Simulation summary

rev-vdW-DF2 gives an adlayer of Me-amd on Ni-terminated δ-Ni2Si(100) (axes b < a < c) (1.05 nm² cell, Me-amd: N,N'-dimethylacetamidinate) an eΦ at an adsorbate coverage of 3.8 per nm² of 2.44 eV and a mean Bader partial charge summed over each adsorbate, at 3.8 adsorbates per square nanometer of -0.72 e.

rev-vdW-DF2 predicts that CH3C(O)O adsorbed on Ir(211) (remark: this method missed its lab check) has an E$_{form}$ (ref. CH$_4$(g), H$_2$O(g), H$_2$(g)) of 0.71 eV.

DD-PBE0 gives amorphous indium gallium zinc oxide (In:Ga:Zn = 4:1:1 in atomic ratio) with interstitial hydrogen (mean over sites) (remark: a learned potential made the glass; not checked against measurements) an E$_c$ − E(+1/-1) (q = -1: hydride only) of -0.79 eV.

scalar-relativistic MP2 predicts that a two-atom system of uncharged K and Lu in free space (lowest electronic state found, relative to the separate atoms) (remark: not checked against measurements) has an E$_{int}$ at R = 1 Å of 138.4 eV, an E$_{int}$ at R = 1.1 Å of 90.89 eV, an E$_{int}$ at R = 1.2 Å of 61.60 eV, an E$_{int}$ at R = 1.3 Å of 42.91 eV, an E$_{int}$ at R = 1.4 Å of 30.44 eV and an E$_{int}$ at R = 1.5 Å of 21.95 eV.

DD-RSH-CAM predicts that interstitial Ni in ZnTe in F-43m (remark: this charge state isn't settled) has a d$_{min}$(Ni–Te), q = +2 of 2.65 angstrom and a d$_{min}$(Ni–Te), q = +1 of 2.61 angstrom.

r²SCAN gives a Ga atom (bonded to 4 O at 1.82 to 1.86 Å) in amorphous oxide of Ga and Zn in the atomic ratio 1:2 (defect-free, quenched sample 2) (remark: such values missed their lab check; a learned potential made the glass) a ⁷¹Ga quadrupolar coupling constant C_Q of 7.6 MHz and an electric-field-gradient (EFG) asymmetry η of 0.40.

RPBE//rev-vdW-DF2 gives CH$_2$OH* → CHOH* + H* on the Si-terminated Mo$_3$Si(110) surface an energy barrier for the surface reaction from the adsorbed initial state of 0.94 eV.

LAK on r2SCAN geometries gives an O atom (bonded to 3 In and 1 Zn; 2.90 Å from the defect) at interstitial H (charge -1; as H on metal; nearest metals Zn at 1.7 Å, In at 2.0 Å, Zn at 2.7 Å, In at 2.8 Å and In at 3.2 Å) in amorphous oxide of In and Zn in the atomic ratio 2:1 (remark: such values missed their lab check; a learned potential made the glass; usually not the lowest form at this charge; the sign means little, as η is near 1) a ¹⁷O quadrupole coupling constant (C_Q) of -1.79 MHz.

r2SCAN+rVV10 + spin-orbit coupling gives S on Mo's site in free-standing monolayer 2H-MoS2 (remark: such values missed their lab check) a (+/0) donor level above the valence band of 0.00 eV, a (+/0) donor level below the conduction band of 1.73 eV, a Fermi-level position of the +1/0 charge-state transition, with the vacuum level as zero of -6.12 eV, a (0/-) acceptor level above the valence band of 1.34 eV, a (0/-) acceptor level below the conduction band of 0.39 eV and a Fermi-level position of the 0/-1 charge-state transition, with the vacuum level as zero of -4.78 eV.

TASK predicts that H interstitial near the amorphous ZrO$_2$/amorphous SiO$_2$ interface (4.6 Å into the amorphous ZrO2 from interface 1, bonded to 1 O at charge +1, bonded to 3 Zr at charge -1) (remark: one site in one model; its depth differs with its charge; the same calculation in HSE06 missed its lab check) has a (+1/-1) charge transition level above the a-ZrO$_2$ VBM of 3.46 eV.

transition-state theory on optB88-vdW//r2SCAN+rVV10 predicts that the reaction MoCl5 → MoCl4* + Cl* at a full inhibitor layer of butylsilane (bound by SiH3(nBu) + H* → SiC4H11* + H2; 2.7 per nm²), less one molecule per cell, on amorphous Al2O3 with 7.2 OH per nm² (1.11 nm² cell, gas at 10 Pa) (remark: not checked against measurements; from a constrained structure, not a true saddle; one patch of a glass that a learned potential made; the constraint may raise the top; the slab has a lower form; with estimated vibrations) has a log10 of the forward rate constant from the adsorbed state (s⁻¹) at 400 °C of 8.6.

PBEsol on HSE06 geometries predicts that a pair made of a substitutional In atom and a substitutional B atom in diamond cubic Si in Fd$\bar{3}$m, cubic (charge -1, spin 1/2, about C3v symmetry, nucleus: Si with 3 Si at 2.32 to 2.35 Å and 1 In at 2.56 Å, 4.19 Å from the atom with the most spin, mean of 3 alike) (remark: the isotropic part lacks core polarization) has a ²⁹Si Fermi contact term of -2.94 MHz and an anisotropic ²⁹Si hyperfine constant b (A∥ = a + 2b) of -2.45 MHz.